DFT results

| Compound | Space group | System | Method | Remark | Result |
|---|---|---|---|---|---|
| TlFe$_7$Sc$_{15}$GeS$_{32}$ | Cm, no. 8 | - | r²SCAN | - | density 3.34 g/cm³; energy above competing phases 63 meV/atom; cohesive energy 5.04 eV/atom |
| Sr$_2$Ga$_2$O$_5$ | P2$_1$/c, no. 14 | - | HSE06 | - | calculated band gap 4.5 eV |
| Ca8PbCu7F32 | P2 | - | r2SCAN+U | - | energy of formation -3.1 eV per atom |
| A15 Nb$_3$Pt | Pm$\bar{3}$n, no. 223 | neutral Nb monovacancy, Nb-rich | r²SCAN | - | defect formation energy 2.3 eV |
| Ba$_4$Te$_3$ | R$\bar{3}$m, no. 166 | - | r2SCAN+rVV10 | - | bulk modulus 23 GPa |
| Sr5Sc12TeSe24 | P1 | - | HSEsol | - | net moment 0.0 μB per atom |
| CuZrNS | R$\bar{3}$m, no. 166 | - | r²SCAN | - | volume 14 Å³ per atom |
| LiAgCd$_2$Ga$_2$S$_6$ | Pc, no. 7 | (100) face | r²SCAN | may be polar | surface energy 0.6 J/m² |